Simulation summary

According to r2SCAN, a substitutional Pd impurity at the Au site (Pd_Au) in tetragonal LaAuAl3 (I4mm) (1 in 5) has a D(E) averaged from about 0.4 eV below to about 0.4 eV above E_F of 0.298 states/eV per atom.

At the PBEsol level, a neutral Ge vacancy (site 7 of 7) in Ge7Sn (P3m1) (32-atom cell, Ge-rich) (remark: doubtful) shows a defect formation energy of 2.07 eV.

According to PET-MAD-S 1.6 (machine-learned potential), a neutral Ag vacancy (site 1 of 4) in Ag6SnSb (Pmm2) (32-atom cell, from the pure elements) has a defect formation energy of 0.34 eV.

At the LDA level, a substitutional Hf impurity at the Ta site (Hf_Ta) in rhombohedral YTaC2 (R-3m) (1 in 7) shows a D(E) averaged from about 0.4 eV below to about 0.4 eV above E_F of 0.202 states/eV per atom.

According to PET-OMat-S (machine-learned potential), a neutral Mg vacancy in MgO (Fm-3m) (32-atom cell, Mg-rich) has a defect formation energy of 8.25 eV.

According to LDA, trigonal Hf2TiCN2 (P3m1) has a D(E) averaged from about 0.4 eV below to about 0.4 eV above E_F of 0.290 states/eV per atom.

At the LDA level, the (100) tetragonal In2AlP3 surface (I-4m2) (4.1 Å film) shows an ionisation energy of 5.66 eV.

According to PBE, the (010) monoclinic ordered Zr0.25Ti0.75N surface (C2/m) (4.6 Å film) has a WF of 3.12 eV.

According to PBEsol, a neutral vacancy on the Zn sublattice (V_Zn) in orthorhombic MgZnSiO4 (Imma) (28-atom cell, from the pure elements) has a defect formation energy of 5.03 eV.

At the PBEsol level, orthorhombic SrPbHfTiO6 (Pmmm) shows a formation energy from the elements of -2.94 eV atom⁻¹.

At the PBEsol level, the (11-20) trigonal MgCdZnO3 surface (P3m1) (9.3 Å film) shows an E_vac − E_CBM of 4.45 eV.

At the PBEsol level, rhombohedral Cs2LiCoF6 (R-3m) shows a formation energy from the elements of -2.46 eV atom⁻¹.

At the MACE-MPA-0 (machine-learned potential) level, rhombohedral In5N2P3 (R3m) shows a stiffness matrix element C44 of 24.28 GPa, a ν_VRH of 0.327, a theoretical Vickers hardness (H_v, empirical model) of 4.575 GPa, a polycrystalline longitudinal elastic wave velocity v_l of 4.730 km/s, a polycrystalline shear wave velocity of 2.400 km/s and a θ_D from the mean sound velocity of 286.1 K.

At the LDA level, the (100) orthorhombic CoCuSi2 surface (Pmn21) (6.8 Å film) shows a D(E) averaged from about 0.2 eV below to about 0.2 eV above E_F of 0.548 states/eV per atom.

At the r2SCAN+D3(BJ) level, a 2D slab of monoclinic ordered SnS1.5Se0.5 (C2/m) (1 layer) shows a theoretical electronic band gap of 1.28 eV.

According to PBE, the (11-20) wurtzite InSb surface (7.0 Å film) has an E_surf of 0.32 J/m².